Simulation summary

r²SCAN+rVV10 gives Ag₄BiF₇ (C2/m) an energy above the convex hull of 152 meV atom⁻¹, a cohesive energy of the solid of 3.31 eV atom⁻¹, a ρ_calc of 7.04 g/cm^3 and an E_form (SOC) of -1.470 eV atom⁻¹.

DFT-r2SCAN gives Al₂CTi₆ (Fm-3m) an absorption cross section per unit volume of a small sphere in water from 400 to 700 nm of 14 μm²/μm³ and an absorption cross section per unit volume of a small sphere in water from 700 to 1350 nm of 5.4 μm²/μm³.

DFT-r2SCAN predicts that Gd3Ag3GeSi2 (P-62m) has a Vzz at the Gd nucleus of 7.90 ×10²¹ V/m², a Gd quadrupolar asymmetry parameter ηQ of 0.38, a size of the Gd NMR quadrupolar coupling CQ of 243 MHz, a max. NQR freq. (Gd) of 124 MHz, a Vzz at the Ag nucleus of -2.97 ×10²¹ V/m² and an Ag quadrupolar asymmetry parameter ηQ of 0.37.

DFT-r2SCAN gives AlPtZr (Pnma) a lightness (L*) of 75, a CIE a* of 1, a CIELAB b* of 5 and a C* (CIELAB color) of 5.

r²SCAN+U predicts that K3Ta2MoO9 (C2/m) has an energy offset ΔE to the next same-spin valence band of 0.98 eV.

DFT-r2SCAN predicts that CeP₂ (Cc) has a ΔEf of -1.2 eV atom⁻¹.

r²SCAN+rVV10 gives AsBi₂Ca₅ (Pnma) a size of the As NMR quadrupolar coupling CQ of 40.2 MHz and a max. NQR freq. (As) of 20.1 MHz.

DFT-r2SCAN gives CaRhPdSn2 (P4/nmm) a free-carrier plasma energy without interband screening of 4.41 eV, a lowest principal unscreened plasma frequency of 3.40 eV, a first (lowest) plasmon energy of 12.42 eV, a LSPR quality factor −ε′/ε″ (λ = 633 nm) of 0.55, a solar-weighted absorptance of an optically thick sample of 38 % and a visible light transmission (VLT) through a 10 nm film of 34 %.

DFT-r2SCAN gives Ag₄Au₈Ba (I4/mmm) a product of resistivity and electron mean free path along the least favourable axis of 21.4 ×10⁻¹⁶ Ω m².

DFT-r2SCAN gives TbNiIn2 (Cmcm) (remark: metallic, and in good metals electrons carry most of the heat) an electronic thermal conductivity from the Wiedemann–Franz law at 300 K of 29 W/m·K, a bulk/shear modulus ratio of 1.98, a P-wave velocity VP of 4.08 km s⁻¹, a shear wave velocity of 2.24 km s⁻¹, an average sound speed v_avg of 2.49 km s⁻¹, a characteristic Debye temperature Θ of 271 K and a glass limit of κ_lat of 0.63 W/m·K.

DFT-r2SCAN predicts that Ba₂S₆ScTa (R-3m) has a valence-band separation Ev1 − Ev2 of 0.09 eV.

DFT-r2SCAN predicts that AgGaSr (Pnma) has an ωp of 3.26 eV, a root-mean-square Fermi velocity of 4.56 ×10⁵ m/s, a figure of merit ρ0λ of 23.0 ×10⁻¹⁶ Ω m², a min. plasma freq. of 2.84 eV, a maximum plasma frequency of 3.48 eV and a best-axis ρλ of 20.8 ×10⁻¹⁶ Ω m².

DFT-r2SCAN predicts that CFO₃Rb₃ (R-3c) has a bulk modulus K of 29 GPa.

DFT-r2SCAN gives Co₂Hf₂Nb (Immm) a free-carrier plasma energy without interband screening of 3.92 eV, a lowest principal unscreened plasma frequency of 3.46 eV, a first (lowest) plasmon energy of 18.07 eV, a LSPR quality factor −ε′/ε″ (λ = 633 nm) of 0.12, a solar-weighted absorptance of an optically thick sample of 37 % and a visible light transmission (VLT) through a 10 nm film of 16 %.

r²SCAN+rVV10 gives Se₃SnTi (P2₁/m) a Ti 3d PDOS per atom integrated over occupied states of 2.6, a band center ε_3d − EF of occupied Ti states of -2.97 eV, a Sn 5s PDOS per atom integrated over occupied states of 1.8, a band center ε_5s − EF of occupied Sn states of -6.26 eV, a Sn 5p PDOS per atom integrated over occupied states of 1.8 and a Se 4p PDOS per atom integrated over occupied states of 4.5.

r²SCAN+rVV10 predicts that KSe₃Ta (P6₃mc) has an ωp of 0.84 eV, a root-mean-square Fermi velocity of 2.49 ×10⁵ m/s, a figure of merit ρ0λ of 184 ×10⁻¹⁶ Ω m², a min. plasma freq. of 0.72 eV, a maximum plasma frequency of 0.89 eV and a best-axis ρλ of 160 ×10⁻¹⁶ Ω m².

DFT-r2SCAN predicts that GaNb₉Pt₄ (I4/mcm) has a R at λ = 450 nm of 58 %, a R at λ = 550 nm of 61 %, a R at λ = 633 nm of 63 % and a R at λ = 650 nm of 64 %.

r²SCAN+U+rVV10 gives Cl₆Ra₂V (P2₁/c) a me* at 10° from [10−1] of 0.64 m_0 and an electron effective mass perpendicular to that direction of 0.62 m_0.

r²SCAN+rVV10 predicts that BiSnZr (P4/nmm) has an ωp of 4.33 eV, a root-mean-square Fermi velocity of 6.85 ×10⁵ m/s, a figure of merit ρ0λ of 18.8 ×10⁻¹⁶ Ω m², a min. plasma freq. of 2.45 eV, a maximum plasma frequency of 5.01 eV and a best-axis ρλ of 14.2 ×10⁻¹⁶ Ω m².

DFT-r2SCAN predicts that Ag₂CuLa₃ (Cmmm) has an electronic DOS at the Fermi energy of 0.72 per eV per atom.

r²SCAN+rVV10 gives AuLaSSe₂Sr (Cmcm) a pressure derivative of the band gap of 15.0 meV/GPa, a calculated hydrostatic deformation potential of the gap (dE_g/dlnV) of -0.82 eV, a calculated hydrostatic deformation potential of the lowest direct gap (dE/d ln V) of -0.82 eV and a bulk modulus under hydrostatic loading of 54.8 GPa.

DFT-r2SCAN gives LaCm₃(PO₄)₄ (Cm) a volume of 13 Å3/atom.

r²SCAN+rVV10 gives BiAlS (C2/m) an electronic DOS at the Fermi energy of 0.074 per eV per atom.

DFT-r2SCAN gives B₂CoMg₂Rh₅ (P4/mbm) a mean Bader effective charge QB of Mg of 1.63 e, a mean Bader effective charge QB of Co of 0.33 e, a mean Bader effective charge QB of Rh of -0.71 e and a mean Bader effective charge QB of B of -0.02 e.